DFT results

Q: What does DFT (PBEsol) give for Ho3Pt2Al4 in P-6 (remark: 4f moments left out)?
A: The total magnetic moment per atom is 0.00 μB per atom.

Q: What does a dielectric-dependent hybrid + SOC give for AgNbO3/CaSnO3 grown on KTaO3(001)?
A: The ΔEv (AgNbO3 relative to CaSnO3) is 1.50 eV, the computed Eg(AgNbO3) is 2.24 eV and the computed Eg(CaSnO3) is 4.83 eV.

Task: estimate the r2SCAN+rVV10 result for a VN (100)/V (100) stack.
Answer: work of separation (WoS) 5.51 J/m^2, minimum distance across the interface d_min 1.90 Å and work function of VN minus that of V -0.166 eV

Task: estimate the r2SCAN+rVV10 result for a BeF2 (10-10)/ScAlO3 (100) stack, coincidence cell 2.
Answer: work of separation (WoS) 1.81 J/m^2, minimum distance across the interface d_min 1.57 Å and interface dipole potential 1.17 eV

Task: estimate the r2SCAN meta-GGA result for beta-cristobalite silicon(IV) oxide in No. 227.
Answer: shear elastic modulus 58 GPa and Young's modulus 154 GPa
Measurements on SiO2 (amorphous, fused quartz) find a shear modulus of 31.2 GPa (298 K). Measurements on SiO2 (amorphous, fused silica) find a Young's modulus of 72 GPa (fibre).

Task: estimate the r2SCAN+rVV10 result for a CdTe (111)B/BaMg2Sb2 (0001) stack.
Answer: work of separation (WoS) 0.925 J/m^2, minimum distance across the interface d_min 2.77 Å and interface dipole potential 0.708 eV

Task: estimate the r2SCAN+rVV10 result for an orthorhombic perovskite BaTiO3 (100)/FeP2 (101) stack.
Answer: minimum distance across the interface d_min 1.68 Å

Q: What does r2SCAN+rVV10 give for Fm-3m KF(100) on Cmc21 BaZnF4(110)?
A: The work of separation (WoS) is 0.565 J/m^2, the minimum distance across the interface d_min is 2.05 Å and the interface dipole potential is -1.78 eV.

Q: What does r2SCAN+rVV10 give for a Ti3AlN (111)/ZnO (11-20) stack?
A: The minimum distance across the interface d_min is 1.82 Å and the interface dipole potential is 0.0233 eV.

Task: estimate the r2SCAN+rVV10 result for a MgCl2 (0001)/AgAlSe2 (103) stack.
Answer: work of separation (WoS) 0.149 J/m^2, minimum distance across the interface d_min 3.39 Å and interface dipole potential -0.0912 eV

Task: estimate the r2SCAN+rVV10 result for a Tc (10-10)/BeO (10-10) stack.
Answer: minimum distance across the interface d_min 2.13 Å and interface dipole potential 0.894 eV

Task: estimate the r2SCAN+rVV10 result for Ba4PdN2Br in No. 166.
Answer: mean atomic volume 27.1 Å³ per atom